Simulation summary

PET-OMAD-S (machine-learned potential) gives BaRh3Sn2 [P6/mmm] a ΔH_f of -0.54 eV/atom.
r2SCAN gives Cu4In3 [No. 139] a ΔH_f of 0.08 eV/atom.
SG4 gives CsY2TlS4 [No. 187] a ΔH_f of -1.63 eV/atom.
SCAN gives Ca2Ir2Al [Immm] (remark: doubtful: it includes the strain energy of another functional's geometry) a ΔH_f of -0.71 eV/atom.
rev-vdW-DF2 gives ordered Ge0.8Sn0.2S0.8Te0.2 [No. 160] a ΔH_f of -0.38 eV/atom.
r²SCAN+rVV10 gives TaWIrNi5 [No. 38] a ΔH_f of -0.24 eV/atom.
r2SCAN gives Pt2Ti3Si4 [P3m1] a ΔH_f of -0.49 eV/atom.
PBEsol gives Zr5PtFe4 [No. 123] (FM) a ΔH_f of -0.37 eV/atom.
r²SCAN+SOC predicts that Fr9SbAs2 [Immm] (remark: doubtful: it includes the strain energy of another functional's geometry) has a ΔH_f of -0.36 eV/atom.
SCAN+rVV10 gives TlSnSbBr6 [No. 149] a ΔH_f of -0.90 eV/atom.
SevenNet-0 (machine-learned potential) gives HfSnPtTe6 [No. 156] (remark: doubtful: it includes the strain energy of another functional's geometry) a ΔH_f of -0.46 eV/atom.
PBEsol predicts that Cs4IrS4 [No. 12] (remark: not the ground state) has a ΔH_f of -0.77 eV/atom.